We ran HSE06 on In4P2AsSb [#82] and found that its formation energy is -0.29 eV/atom.